Computed values

- LaY$_2$In$_3$Se$_6$ [C2/m]: PBEsol Debye temperature (elastic) 220.6 K, hole effective mass (harmonic mean over directions) 0.223 m0
- Bi$_3$InSb$_2$Te$_9$, v$_\text{Te}^{0}$ (site 7 of 9) in a sheet, 30-atom simulation cell: LDA VBM depth below vacuum 5.02 eV
- SbGaTe$_3$ [P2$_1$/m], free-standing 2D crystal, 2-layer slab: SCAN+rVV10 electron affinity (EA) 4.61 eV
- CaMgAgGa [F-43m], Au substituting for Ag, 1 in 8: r2SCAN unit-cell parameter a 6.967 Å, average distance from the dopant site to its 8 nearest neighbors 2.983 Å, volumetric strain based on volume per atom -0.215 %
- ScCuGe [P-62m], (10-10)-oriented surface, film 5.6 angstroms in thickness: r2SCAN mean nearest-neighbour (NN) spacing 2.566 Å, film thickness measured between the outermost atomic centers 4.547 Å, min. internuclear distance 2.487 Å
- CrO$_2$F$_2$ [P2$_1$/c]: MS1 (remark: doubtful: this method may have relaxed the cell to another structure than the given one) calculated largest spacing between adjacent energy levels near the Fermi level 2.999 eV, calculated ε(lowest unoccupied) − ε(highest occupied) 2.999 eV
- Ca$_3$ZnIn$_4$N$_4$ [I4mm]: GAM (remark: doubtful: the cell and its end members may not have kept one structure) mixing enthalpy with respect to P4/nmm CaInN and P4/nmm ZnInN 25.08 meV/atom
- corundum-type Ti$_2$O$_3$, Cr$_\text{Ti}$, 25% Cr-doped: PBEsol N(E) within ~0.4 eV of E$_F$ 0.541 states/eV per atom, spin polarization P close to the Fermi level 14.28 %, net magnetic moment of the simulation cell (spin only) 2.308 μB, highest spin magnetic moment among all atomic sites 2.116 μB
- Cu$_5$Sb [C2/m], (010)-oriented surface, film 5.6 angstroms in thickness: HSE06 calculated bandgap 0.00 eV
- SrPt$_2$ZnIn [I-4m2], In$_\text{Sr}^{0}$, 25-atom simulation cell: HSE06 N(E) within ~0.4 eV of E$_F$ 0.343 states/eV per atom
- CaCu$_6$Si$_2$ [P4/mmm], Si$_\text{Cu}^{0}$ (6-fold site), 36-atom simulation cell: r2SCAN average displacement of first-nearest-neighbor atoms away from the defect site 0.011 Å, greatest distance moved by any host atom 0.048 Å
- Cr$_2$Rh$_9$Co [P4/mmm], Ni$_\text{Co}$, substituted fraction x = 1/4: r2SCAN (remark: doubtful) substitution energy E$_{sub}$ -0.22 eV
- BaSiSe$_3$ [C2/m], (001)-oriented surface, film 10.7 angstroms in thickness: HSE06 calculated bandgap 3.25 eV
- BiFeO3 [R-3], Zn substituting for Bi, 1 in 8: PBEsol average distance from the dopant site to its 3 nearest neighbors 1.973 Å, volumetric strain based on volume per atom -10.46 %
- HfTaNb2S8 [C2/m], sheet, 1 layer: r2SCAN vacuum work function 5.58 eV
- ZrTi$_5$Ge$_3$ [Amm2]: OFR2 calculated bandgap 0.00 eV
- Sn2Ge6S4TeSe3 [Cm]: PET-OMat-S (machine-learned potential) volume 24.3 A^3/atom
- FeCo4 [R-3m]: MEAM (force field) softest optical mode frequency at q = 0 (negative if unstable) 192.9 1/cm
- D019 Co3Pt [P63/mmc], (0001) surface, 8.2 Å film: HSE06 calculated bandgap 0.00 eV
- Y$_2$ZrN$_3$ [P-3m1], (10-10)-oriented surface, film 5.8 angstroms in thickness: r2SCAN vacuum work function 3.23 eV
- Pb$_2$RuBiO$_6$ [P2$_1$/c], (001)-oriented surface, film 16.6 angstroms in thickness: PBEsol (remark: not the ground state) E$_{surf}$ 0.56 J m-2
- ZrCuAl [P-62m], (10-10)-oriented surface, film 11.3 angstroms in thickness: r2SCAN mean nearest-neighbour (NN) spacing 2.562 Å, film thickness measured between the outermost atomic centers 10.00 Å, min. internuclear distance 2.495 Å
- Ca3Mg3In2 [P-62m], neutral Mg-on-In antisite, 24-atom cell: HSE06 N(E) within ~0.4 eV of E$_F$ 0.483 states/eV per atom
- PtPdSn4 [P4/mmm], neutral Sn vacancy, 24-atom cell, from the pure elements: r2SCAN E$_{form}$ 0.77 eV